| Formula | System | Method | Remark | Result |
|---|---|---|---|---|
| non-crystalline In-Zn oxide of metal composition In:Zn = 5:1 | O atom (of a hydroxyl; neighbours Zn at 2.06 Å (which has 4 O), In at 2.23 Å (6 O), In at 2.28 Å (5 O); H at 0.982 Å; 0.98 Å from the defect) at interstitial H (charge +1; as a hydroxyl; nearest metals In at 2.4 Å, Zn at 2.5 Å, In at 2.6 Å, Zn at 2.9 Å and In at 3.2 Å), 1 eV broadening, energies calibrated against the measured ZnO peak | r2SCAN with a full core hole | not checked against measurements; a learned potential made the glass | oxygen K-edge photoabsorption cross section at peak 1 of 2 1.20 Mb; O K-edge XAS peak cross-section (peak 2 of 2) 0.46 Mb |
| amorphous In-Zn oxide (In:Zn = 2:1) | O atom (neighbours Zn at 2.02 Å (which has 4 O), In at 2.06 Å (5 O), In at 2.16 Å (4 O), In at 2.24 Å (6 O)), defect-free, quenched sample 1, 1 eV broadening, energy scale calibrated to ZnO's measured peak | r2SCAN with a full core hole | not checked against measurements; a learned potential made the glass | oxygen K-edge photoabsorption cross section at peak 1 of 3 0.66 Mb; O K-edge XAS peak cross-section (peak 2 of 3) 1.17 Mb; O K-edge XAS peak height (absolute cross section, 3rd of 3 peaks) 0.78 Mb |